compound & system & method & remark & log10 of the site-normalised net rate (s⁻¹) at 150 °C, parallel reactions not considered & log10 of the site-normalised net rate (s⁻¹) at 250 °C, parallel reactions not considered & log10 of the site-normalised net rate (s⁻¹) at 350 °C, parallel reactions not considered & log10 of the site-normalised net rate (s⁻¹) at 450 °C, parallel reactions not considered \\
\hline
amorphous HfO2 with 6.7 F per nm² & reaction Mo(CO)6 → Mo(CO)5* + CO, 1.19 nm² cell, gas at 10 Pa & transition-state theory on ωB97M-V//r²SCAN+rVV10 & r2SCAN+rVV10 missed its lab check on sticking probabilities; includes a rearrangement of the surface; one patch of a glass that a learned potential made; the slab has a lower form & -7.9 & -6.6 & -5.6 & -4.9 \\